First-principles data

Task: estimate the r²SCAN result for BaAgB9O15 (R3c).
Answer: average Bader volume of Ag 21.3 Å3, average Bader volume of Ba 25.9 Å3, average Bader volume of B 1.5 Å3 and average Bader volume of O 16.2 Å3

Task: estimate the r²SCAN result for the platinum hafnium germanide Pt2HfGe (Cmcm).
Answer: average Bader volume of Pt 20.1 Å3, average Bader volume of Hf 13.0 Å3 and average Bader volume of Ge 13.3 Å3

Task: estimate the r²SCAN result for BiSc(PO4)2 (P-3m1).
Answer: average Bader volume of Bi 17.1 Å3, average Bader volume of Sc 8.4 Å3, average Bader volume of P 2.7 Å3 and average Bader volume of O 15.3 Å3

Q: What does r²SCAN give for intermetallic Li4Pt2CdZn (P-4m2)?
A: The average Bader volume of Li is 3.4 Å3, the average Bader volume of Pt is 32.1 Å3, the average Bader volume of Cd is 23.1 Å3 and the average Bader volume of Zn is 16.2 Å3.

Task: estimate the r²SCAN result for La4Co3Ni (Pmm2).
Answer: average Bader volume of La 26.9 Å3, average Bader volume of Co 22.0 Å3 and average Bader volume of Ni 22.2 Å3

Q: What does r²SCAN+rVV10 give for K3USb3Se8 (R-3m)?
A: The average Bader volume of K is 22.1 Å3, the average Bader volume of U is 21.0 Å3, the average Bader volume of Sb is 22.3 Å3 and the average Bader volume of Se is 37.2 Å3.

Task: estimate the r²SCAN+rVV10 result for the rubidium lithium thallium bromide Rb3LiTl4Br8 (C2/m).
Answer: average Bader volume of Rb 28.0 Å3, average Bader volume of Li 5.1 Å3, average Bader volume of Tl 34.0 Å3 and average Bader volume of Br 43.5 Å3

Task: estimate the r²SCAN result for the lanthanum nickel boride La2Ni5B4 (C2/m).
Answer: average Bader volume of La 19.7 Å3, average Bader volume of Ni 12.9 Å3 and average Bader volume of B 8.8 Å3